DFT results

CaIr₂O₅ [Cmc2₁] was studied in r2SCAN meta-GGA (remark: the magnetic order is undecided), where its largest atomic moment equals 0.29 μB, its magnetisation equals 0.00 T, its size of the spin polarisation at Fermi level equals 0.00 % and its lead of parallel spins over the best other order equals 0.0 meV per magnetic atom.

Zn₂FeScO₅ [Pc] was studied in r2SCAN+U, where its largest atomic moment equals 3.81 μB, its magnetisation equals 0.00 T and its lead of parallel spins over the best other order equals -129 meV per magnetic atom.

Within r2SCAN+U, AcCoO₃ [C2/c] is found to have a largest atomic moment of 2.88 μB, a magnetisation of 0.00 T and a lead of parallel spins over the best other order of -1 meV per magnetic atom.

Mn₂ZnAs₂ [P4₂/nmc] was studied in r2SCAN meta-GGA, where its largest atomic moment equals 3.94 μB, its magnetisation equals 0.00 T and its lead of parallel spins over the best other order equals -424.8 meV per magnetic atom.